First-principles data

SCAN gives 3R-MoS₂ (+2.25% equibiaxial strain in (0001), other strain components zero) a calculated band gap of 0.61 eV.

PBE predicts that Al₃As₂Sb (I4̄m2) ((001)-plane biaxial strain: +1%) has a calculated band gap of 1.07 eV.

LDA (VWN) predicts that Pb₃S₂Te (I4/mmm) (ε_[001] = -1.5%, uniaxial) has a calculated band gap of 0.00 eV.

HSE06@PBE gives h-BN (P6₃/mmc) (+2% equibiaxial strain in (0001), other strain components zero) a calculated band gap of 4.59 eV. As measured, unstrained BN (hexagonal, P63/mmc) has a band gap of 6.5 eV (approximate).